Computed values

Compound  Case  Functional  Remark  Result
(0001)-oriented α-Al2O3 with its surface hydroxylated to 15.3 bridging OH per nm²  Cl atom (in Cl5Ga2; bonded to 2 Ga) of the adsorbed product of the step O-H* + Ga2Cl6 → O-Ga2Cl5* + HCl, surface coverage 0.73 nm⁻²  r²SCAN ΔSCF on r²SCAN+rVV10 geometries  its lab check passed, but had no case like this; the product may have lower forms  core-level Cl 2p3/2 binding energy (from the vacuum level of the adsorbate-free surface, calibrated to one measured line) 203.11 eV
fluorinated (110) face of rutile-phase SnO2 carrying 9.3 fluorine atoms per square nanometer  ligand transfer F* + Hhfac → hfac* + HF, which hands hfac to a top Sn atom (originally bonded to 5 O and 1 F), 1.29 nm² slab cell  RPBE//r²SCAN+rVV10  r2SCAN+rVV10 missed its lab check on barriers; a lower path may exist; sensitive to the slab's thickness  activation barrier (from the adsorbed state) 1.51 eV; transition-state energy (relative to the separated reactants) 1.85 eV; reverse barrier (from the adsorbed products) 0.34 eV
(-111) facet of monoclinic HfO2 hydroxylated to 2.3 terminal and 2.3 bridging OH sites per nm²  band of the bend of OH bonded to two Hf (the 2nd highest in wavenumber of 5 such; one mode per cell) at the reacting site before the step O-H* + RuCp2 → O-Ru(C5H5)* + CpH, 1.3 nm² per periodic cell  r²SCAN+rVV10  such values missed their lab check in r2SCAN+rVV10  harmonic wavenumber 949 cm-1; harmonic wavenumber with D in place of H 690 cm-1
α-cristobalite SiO2(101) with 4.9 single silanols per nm²  band of the O-H stretch of hydrogen-bonded OH bonded to Si (one mode per cell) at the reacting site after the step O-HfCl3* + MeOH → O-HfCl2(OMe)* + HCl (earlier: HfCl4 binds at O-H and loses Cl as HCl), 1.6 nm² cell  rev-vdW-DF2  the product may have lower forms  mean length of the stretching bonds 0.992 Å